crystal	symmetry	system	method	remark	result
InBAl2Sb4	I-4	-	HSE	doubtful	electron effective mass m* 0.20 mₑ
tetragonal PdRh<sub>2</sub>	I4/mmm	-	HSE	-	cell volume per atom 14.0 Å³/atom
CaGa3Al	I4mm	at 2 GPa	r²SCAN+D4	-	cell volume per atom 19.3 Å³/atom
LuScGe2O7	C2	-	GGA-PBEsol	without LO-TO splitting	top zone-centre optical mode 910 cm^-1
monoclinic ordered PbSnSeTe<sub>0.5</sub>S<sub>0.5</sub>	Cm	[010] axis strained uniaxially by -0.8%	GGA-PBEsol	-	cell volume per atom 27.7 Å³/atom
tetragonal WRuPtNi	I-4m2	-	r²SCAN	-	mass density 16.27 g/cm3; mean nearest-neighbour (NN) spacing 2.672 angstrom; cell length a 3.853 angstrom; lattice parameter c 7.404 angstrom; average distance from the Ru site to its 12 nearest neighbors 2.689 angstrom
rhombohedral SrPd<sub>2</sub>In	R-3m	-	GGA-PBEsol	-	bulk modulus 54 GPa
tetragonal TiVSi	P4/nmm	-	HSE	doubtful: the cell is unstable against strain in DFT	stiffness matrix element C11 203.7 GPa; stiffness matrix element C12 216.1 GPa; stiffness matrix element C13 90.27 GPa; stiffness matrix element C33 391.3 GPa; stiffness matrix element C44 111.8 GPa
AlGaS2Te	Cc	-	RS-DDH+SOC	-	theoretical E<sub>g</sub> 3.18 eV
trigonal ordered Cd<sub>0.75</sub>Zn<sub>0.25</sub>S<sub>0.75</sub>Te<sub>0.25</sub>	P3m1	-	DFT-LDA	without LO-TO splitting	top zone-centre optical mode 327 cm^-1
tetragonal CaTiN<sub>2</sub>	P4/nmm	same cell size and shape as CaHfN<sub>2</sub>	r²SCAN	doubtful: two programs disagree under PBEsol	average electronic part of the relative permittivity 7.273; zero-frequency electronic refractive index (directional average) 2.697
orthorhombic Sr<sub>2</sub>Ag	Pnnm	at 4 GPa	AM05	without LO-TO splitting	top zone-centre optical mode 169 cm^-1
TlCdInBr6	P312	-	GGA-PBEsol	-	hole effective mass (harmonic mean over directions) 0.706 mₑ; Hill-averaged shear modulus G<sub>H</sub> 6.37 GPa; Young's modulus (Voigt–Reuss–Hill average) 17.08 GPa; stiffness matrix element C11 35.83 GPa; stiffness matrix element C12 19.92 GPa; stiffness matrix element C13 13.30 GPa
rhombohedral NbPdS<sub>2</sub>	R-3m	-	SOGGA	-	cell volume per atom 16.8 Å³/atom
orthorhombic MoPt<sub>2</sub>	Immm	(100)-plane biaxial strain: +1.6%	GGA-PBEsol	without LO-TO splitting	top zone-centre optical mode 174 cm^-1
rhombohedral CdS	R3m	-	GGA-PBEsol	-	lowest optical-branch frequency at the BZ center (negative for an imaginary mode) 38.53 cm^-1